DFT results

formula, symmetry, system, theory, remark, result
benitoite-type KCaP3O9, -, -, r2SCAN, -, K-projected mean phonon frequency 116 1/cm; Ca-projected mean phonon frequency 230 1/cm; P-projected mean phonon frequency 637 1/cm; O-projected mean phonon frequency 513 1/cm
ZnGeAsP, "Cc, #9", T = 600 K, r2SCAN, -, lattice thermal conductivity (κ_l) along [100] 10 W/m·K; lattice thermal conductivity along the b axis 9.4 W/m·K; lattice thermal conductivity along the c axis 10 W/m·K
MnGaO3, "Cmcm, #63", -, r2SCAN+U and HSE06, -, optical permittivity ε_opt 4.43; ε_0 − ε_∞ 9.16; refractive index 2.11; birefringence magnitude 0.303; optical reflectivity at photon energies below E_g 0.127; α_el 6.69 Å³ per formula unit
RbSmTe2, "R-3m, #166", -, r2SCAN+rVV10, -, average volume per atom 37.9 Å³/atom
GeTe2F12, Pnnm, -, r2SCAN, -, Frohlich constant for electrons 6.28; hole Fröhlich coupling constant 10.8; average longitudinal optical (LO) phonon energy 39 meV
Cd4OF6, "P4_2/nmc, #137", -, r2SCAN, -, Cd-projected mean phonon frequency 133 1/cm; O-projected mean phonon frequency 425 1/cm; F-projected mean phonon frequency 260 1/cm
Ag2In2TeSe3, "C2, #5", T = 300 K, r2SCAN+rVV10, -, lattice contribution to the thermal conductivity along a within one grain of size 100 nm 0.58 W/m·K; lattice thermal conductivity along the b axis within a single 100 nm grain 0.52 W/m·K; κ_L along c in a single 100 nm grain 0.57 W/m·K
langasite Ba3Fe3TaSi2O14, -, -, r2SCAN+U and HSE06, -, second-order elastic constant C11 131 GPa; second-order elastic constant C12 63.6 GPa; second-order elastic constant C13 72.8 GPa; second-order elastic constant C33 165 GPa; second-order elastic constant C44 49.7 GPa; second-order elastic constant C14 6.9 GPa
Dion–Jacobson layered perovskite CsSr2Nb3O10, -, mobile holes (h⁺), r2SCAN+SOC, -, thermopower at room temperature for a doping level of 1e+18 cm⁻³ 742 uV/K; thermopower at room temperature for a doping level of 1e+19 cm⁻³ 544 uV/K; thermopower at room temperature for a doping level of 1e+20 cm⁻³ 347 uV/K; thermopower at room temperature for a doping level of 1e+21 cm⁻³ 158 uV/K
CaGe2O5, "P-1, #2", n-type carriers, HSE06+SOC, -, thermopower at room temperature for a doping level of 1e+18 cm⁻³ -361 uV/K; thermopower at room temperature for a doping level of 1e+19 cm⁻³ -175 uV/K; thermopower at room temperature for a doping level of 1e+20 cm⁻³ -50 uV/K
alpha-calcium zinc phosphate, -, mobile holes (h⁺), HSE06+SOC, "The holes are so heavy that they may hop rather than move in bands, which the calculation assumes", thermopower at 600 K for a doping level of 1e+18 cm⁻³ 761 uV/K; thermopower at 600 K for a doping level of 1e+19 cm⁻³ 563 uV/K; thermopower at 600 K for a doping level of 1e+20 cm⁻³ 364 uV/K; thermopower at 600 K for a doping level of 1e+21 cm⁻³ 162 uV/K
HfZnGaAl, "Pmmm, #47", -, PBEsol+SOC, -, room-temperature resistivity 7.4 μΩ·cm